DFT results

At the r2SCAN level, trigonal CSi₃O₈ (space group P3, No. 143) shows a formation energy per atom of -2.45 eV per atom.

According to PET-MAD-S 1.6 (machine-learned potential), trigonal In₂GaAlSb₄ (indium gallium aluminum antimonide) (space group P3m1, No. 156) has a formation energy per atom of -0.21 eV per atom.

At the PBEsol level, Co3InO6 (space group R3) shows a formation energy per atom of -1.20 eV per atom.

According to PBE+U, orthorhombic intermetallic Eu₂PrGa₄Al₇ (space group Immm, No. 71) has a formation energy per atom of -0.36 eV per atom.

At the LDA level, trigonal SnGe₆Si (space group P3m1, No. 156) (remark: doubtful: it includes the strain energy of another functional's geometry) shows a formation energy per atom of 0.05 eV per atom.

At the PBE level, tetragonal Rb₅Sr₂As₃ (rubidium strontium arsenide) (space group I4/mmm, No. 139) shows a formation energy per atom of -0.54 eV per atom.

At the PBEsol level, HfWTi2O8 (space group Pmmm) shows a formation energy per atom of -2.86 eV per atom.

At the PBE level, elpasolite Cs₂AgBiCl₆ shows a formation energy per atom of -1.39 eV per atom.

At the MACE-MPA-0 (machine-learned potential) level, Ni7Pt (space group Fm-3m) shows a formation energy per atom of -0.02 eV per atom.

According to r2SCAN, CuVS2 (space group P-3m1) (remark: not the ground state) has a formation energy per atom of -0.79 eV per atom.

According to PET-MAD-S 1.6 (machine-learned potential), a sheet of InGe2SbS5 has a formation energy per atom of -0.35 eV per atom.

When CrSi2 (C40, P6222) is measured, the formation enthalpy is -24 kcal/mol. According to MACE-MPA-0 (machine-learned potential), tetragonal CrSi₂ (chromium silicide) (space group I4/mmm, No. 139) has a formation energy per atom of -0.32 eV per atom.

According to PBEsol, trigonal Mg₂Zn₂S₃Se (space group P3m1, No. 156) has a formation energy per atom of -1.03 eV per atom.

At the PBE level, Ba8FeRh4 (space group Pm-3m) shows a formation energy per atom of 0.08 eV per atom.

According to LDA, Mg2CuGeO4 (space group Cm) has a formation energy per atom of -1.82 eV per atom.

According to LAK, orthorhombic InGa₂P₂As (space group Imm2, No. 44) (remark: doubtful: it includes the strain energy of another functional's geometry) has a formation energy per atom of -0.47 eV per atom.